DFT results

Compound	Symmetry	Case	Theory	Remark	Result
In3GaTe2Se2	R3m	-2.4% biaxial strain in the (0001) plane	rev-vdW-DF2	-	E_strained − E_unstrained 7.975 meV atom⁻¹; average in-plane normal stress (+ tensile, − compressive) -1.708 GPa
Ta6WMo	I4/mmm	(110)-plane biaxial strain: -0.5%	EAM (force field)	-	E_strained − E_unstrained 0.683 meV atom⁻¹; average in-plane normal stress (+ tensile, − compressive) -1.283 GPa
Cd2SnPbPAs3	P1	biaxially strained by +3% in the (001) plane, cell otherwise fixed	DFT (PBEsol)	-	E_strained − E_unstrained 16.48 meV atom⁻¹; average in-plane normal stress (+ tensile, − compressive) 3.065 GPa
β-cristobalite silicon dioxide	I-42d	(100)-plane biaxial strain: -2.4%	non-SCC DFTB (tight binding)	-	E_strained − E_unstrained 5.881 meV atom⁻¹; average in-plane normal stress (+ tensile, − compressive) -2.854 GPa
In2Al3N5	C2/m	(001)-plane biaxial strain: -1%	PET-MAD-S 1.6+D3(BJ) (machine-learned potential)	-	E_strained − E_unstrained 2.605 meV atom⁻¹; average in-plane normal stress (+ tensile, − compressive) -4.301 GPa
MgTeMoO6	P21212	(001)-plane biaxial strain: +2%	rev-vdW-DF2	-	E_strained − E_unstrained 6.143 meV atom⁻¹; average in-plane normal stress (+ tensile, − compressive) 3.882 GPa
In2AsP	P4/mmm	strained +1.5% in shear between [001] and [110]	rVV10	doubtful: the k-mesh, or the interpolation on it, may be too coarse	E_strained − E_unstrained 0.323 meV atom⁻¹; τ_shear 0.325 GPa
rock-salt YN	Fm-3m	-1.5% biaxial strain in the (111) plane	WC	-	E_strained − E_unstrained 8.074 meV atom⁻¹; average in-plane normal stress (+ tensile, − compressive) -6.053 GPa
TmCuGe	P63mc	uniaxially strained by -1.2% along [11-20]	SevenNet-0 (machine-learned potential)	-	E_strained − E_unstrained 0.729 meV atom⁻¹; axial stress under uniaxial loading (tensile positive) -1.082 GPa
triniobium aluminide	P4/mmm	strained +1.5% in shear between [110] and [001]	PET-OMat-S (machine-learned potential)	-	E_strained − E_unstrained 0.613 meV atom⁻¹; τ_shear 0.747 GPa
TaMoFe4	P-3m1	(0001)-plane biaxial strain: +1.2%	EAM (force field)	-	E_strained − E_unstrained 4.130 meV atom⁻¹; average in-plane normal stress (+ tensile, − compressive) 4.171 GPa
cubic potassium tantalum oxide	-	biaxially strained by +2% in the (110) plane, cell otherwise fixed	DFT (PBEsol)	-	E_strained − E_unstrained 14.09 meV atom⁻¹; average in-plane normal stress (+ tensile, − compressive) 8.747 GPa
HfV2Ta6C6	Immm	(010)-plane biaxial strain: -3.6%	DFT (PBEsol)	-	E_strained − E_unstrained 55.73 meV atom⁻¹; average in-plane normal stress (+ tensile, − compressive) -21.52 GPa
FeIr2Co	Pmmn	(001)-plane biaxial strain: +1%	DFT (r2SCAN)	doubtful	E_strained − E_unstrained 3.723 meV atom⁻¹; average in-plane normal stress (+ tensile, − compressive) 4.479 GPa
mu-Nb6Co7	R-3m	uniaxial ε_[0001] = +2%, ε⊥ = 0	PET-OMat-S (machine-learned potential)	-	E_strained − E_unstrained 5.419 meV atom⁻¹; axial stress under uniaxial loading (tensile positive) 6.168 GPa
hafnium titanate	P-421m	(001)-plane biaxial strain: +0.8%	PET-MAD-S 1.6 (machine-learned potential)	-	E_strained − E_unstrained 1.640 meV atom⁻¹; average in-plane normal stress (+ tensile, − compressive) 2.827 GPa